MACE-MPA-0 (machine-learned potential) predicts that Sr2IrGaO6 in C2/m has a volume of 12.4 A^3/atom.